Simulation summary

When Mo3Hf on amorphous ZrO2 is calculated with DFT-r2SCAN (remark: a learned potential made the glass; this method failed a lab check: effective work function on HfO₂), the effective work function is 3.92 eV.
When the phase III KNO3(11-20)/tetragonal MgF2(110) interface is calculated with r2SCAN+rVV10 with HSE06 band edges, the valence offset (film less substrate) is 1.87 eV and the conduction offset (film less substrate) is -2.71 eV.
When Ta2Ga [I4/mcm] is calculated with DFT-r2SCAN, the strain at the best simple match to ZnO(0001) is 9.8 %.
When Im-3m Nb(110) on R3c LiNbO3(11-20) is calculated with r2SCAN+rVV10, the shortest distance across is 2.07 Å and the interface dipole is 0.423 eV.
When L21 ScAu2Al is calculated with DFT-r2SCAN, the volume is 17.6 Å³/atom.
We ran r2SCAN+rVV10 with HSE06 band edges on Fm-3m Al(100) on I4/mmm K2MgH4(001) (remark: this method failed a lab check: a barrier's change between two metals on one substrate) and found that its electron barrier is 3.84 eV and its hole barrier is 0.761 eV.
We ran r2SCAN+rVV10 on P6/mmm TiB2(10-12) on Pmn21 Cu2MgSiS4(010) and found that its shortest distance across is 2.10 Å and its interface dipole is -0.683 eV.
We ran r2SCAN+rVV10 with HSE06 band edges on the paraelectric BaAl2O4(0001)/cubic Si(100) interface, fit 3 and found that its valence offset (film less substrate) is -4.65 eV and its conduction offset (film less substrate) is -0.136 eV.
We ran r2SCAN+rVV10 with HSE06 band edges on Fm-3m Au(111) on Pnma CaH2(011) (remark: this method failed a lab check: a barrier's change between two metals on one substrate) and found that its electron barrier is 1.57 eV and its hole barrier is 2.56 eV.
When cubic ScPdSb(110) covered by cubic LaCd(110) is calculated with r2SCAN+rVV10 (remark: this method failed a lab check: work of separation), the work of separation is 1.95 J/m².
When tetragonal GeO2(110) covered by tetragonal InGaP2(100) [zincblende (110)] is calculated with r2SCAN+rVV10, the work of separation is 0.747 J/m², the shortest distance across is 1.66 Å and the interface dipole is -1.45 eV.
When cubic GaAs(100) covered by TiSi2(010) [Cmcm] is calculated with r2SCAN+rVV10, the shortest distance across is 2.46 Å and the interface dipole is -1.96 eV.